Simulation summary

Crystal	Symmetry	Case	Method	Remark	Result
gaseous Pt(CO)3(PMe3)	-	name: tricarbonyl(trimethylphosphine)platinum	binary-encounter-Bethe (BEB) theory on Hartree-Fock orbitals with an ωB97M-V threshold	not checked against measurements	total electron-impact ionization cross section at 50 eV 22.7 Å²; total electron-impact ionization cross section at 70 eV 24.7 Å²; total electron-impact ionization cross section at 100 eV 24.6 Å²; total electron-impact ionization cross section at 200 eV 20.2 Å²; total electron-impact ionization cross section at 500 eV 12.2 Å²; total electron-impact ionization cross section at 1000 eV 7.47 Å²
carbon	Fd-3m, #227	lanthanum at a substitutional site (LaC), neutral, 1 unpaired electron, 1e20 defects/cm³	PBEsol (partly with r²SCAN force constants) + T-matrix and Boltzmann transport	the same calculation in r2SCAN missed its lab check; leaves out scattering by the defect's spin or reorientation; rough, as its electronic state depends on the k-points; the force constants are rough; sensitive to a small gap between the defect's levels	mean phonon relaxation rate due to defect scattering at 4 THz 630 ns⁻¹; mean phonon relaxation rate due to defect scattering at 6 THz 380 ns⁻¹; mean phonon relaxation rate due to defect scattering at 8 THz 59 ns⁻¹; mean phonon relaxation rate due to defect scattering at 12 THz 82 ns⁻¹; mean phonon relaxation rate due to defect scattering at 16 THz 160 ns⁻¹; mean phonon relaxation rate due to defect scattering at 24 THz 160 ns⁻¹
zinc oxide	-	oxygen-site carbon (CO), net spin 2 μB at charge 0 and 1 μB at charge -1	hybrid DFT (HSE06)	such barriers missed their lab check, and real ones can be far lower	classical thermal barrier for electron capture from the 1D configuration-coordinate model, starting charge state 0 0.05 eV; electron capture barrier from Marcus theory (initial charge state 0) 0.05 eV; activation barrier for capture of a hole at charge -1, Marcus model 0.75 eV
Ca-Hf codoped zincblende Al0.75Sc0.25N with 8.33% and 8.33% of the cations replaced, respectively	-	stress-free, one quasi-random Al28Sc12Hf4Ca4N48 cell	DFT (r2SCAN)	not checked against measurements	energy above the wurtzite phase 125.9 meV per formula unit
atomic Cl on N(CH3)2-precovered (3.4 nm⁻²) Co/Si-terminated CoSi(100)	-	1.17 nm² cell	rev-vdW-DF2	-	closest Cl(ads)–Co(surf) contact 2.27 Å
baddeleyite (zirconium dioxide)	-	zirconium-site vanadium, charge +2, spin 1/2, about C1 symmetry, nucleus: V with 6 O at 1.71 to 2.35 Å, part of the defect, 2.86 Å from the atom with the most spin	hybrid DFT (HSE06)	transition-metal guests' couplings missed their lab check; a lower, rearranged state exists	⁵¹V HFC tensor eigenvalue with the smallest absolute value -2.07 MHz; ⁵¹V principal hyperfine parameter Aii of intermediate magnitude -4.18 MHz; largest-magnitude principal value of the ⁵¹V hyperfine tensor -5.62 MHz; isotropic hyperfine coupling of vanadium-51 due to core polarisation 5.23 MHz
AlN(10-10), with one NH2 on each top Al and one H on each top N	-	reaction N-AlEt2* + NH2 → N-AlEt(CH2CH2)* + NH3 (hydrogen abstraction by a radical; following N-H* + AlEt3 → N-AlEt2* + C2H6; the grafted Al is bonded to one N and one NH2 of the surface), 0.93 nm² cell	r²SCAN+rVV10	-	theoretical HOMO–LUMO gap of the thin slab before reaction (including surface states) 4.18 eV; theoretical energy gap of the thin slab including surface states at the reaction's saddle point 1.80 eV; theoretical band gap of the thin slab after the reaction step (surface states included, any gas-phase product removed) 2.41 eV
SiO2/Si0.75Ge0.25(001) strained to Si	-	Si dangling bond (backed by two Si and one Ge, a centre of the Pb family) with N in place of the Si near the interface, 0.9 Å into the Si0.75Ge0.25 from interface 1	HISS	one site in one model; shallow levels aren't counted	stable charge state across the Si0.75Ge0.25 band gap 0.00 e